Rh₄YSm₃ [Im3̄m]
functional: DFT-LDA
remark: doubtful: it includes the strain energy of another functional's geometry
ΔH_mix relative to SmRh (Pm3̄m) and YRh (Pm3̄m): 15.57 meV atom⁻¹